Simulation summary

rev-vdW-DF2 run on N2 adsorbed on Ru(0001) precovered with 1.9 (EtCp) per nm², 1.59 nm² cell finished: d(N_ads–Ru_surf), shortest = 1.93 Å, intramolecular N–N bond length of the adsorbed species = 1.13 Å
rev-vdW-DF2 run on trimethyl(pyrrolidino)silane adsorbed on bare RuO2(110), 0.85 intact molecules per nm² (remark: at best metastable, as a reacted form is lower in r2SCAN+rVV10) finished: length of the shortest adsorbate-to-surface N-Ru bond = 2.48 Å
vdW-DF2 run on MeNH2 adsorbed on bare RuAl(110), coverage 1.00 per nm², intact finished: length of the shortest adsorbate-to-surface N-Ru bond = 2.34 Å